First-principles data

[the Bethe-Salpeter equation (on r²SCAN's bands)] double perovskite AlO6Sr2Ta (Fm-3m, #225): BSE-calculated electron–hole binding energy of the lowest-lying spin-singlet exciton = 0.903 eV, first bright exciton energy above S_1 = 760 meV, energy spacing from the lowest singlet exciton (S_1) to the first nondark one = 760 meV, total oscillator strength density of the lowest-lying bright exciton = 4.33 per nm³, oscillator strength of the first bright exciton along its strongest polarization direction = 4.3 per nm³, E(S_1) − E(T_1) = 234.7 meV
[r²SCAN] Rh4Si3Sr (P4/mmm, #123): formation energy per atom = -0.91 eV/atom
[perturbation theory (r²SCAN)] NaTeTl (P4/nmm, #129): ε_∞ used in AMSET = 8.6
[r²SCAN+D4] Sb8Se3 (R-3m, #166), (01-15)-oriented surface: WF = 4.34 eV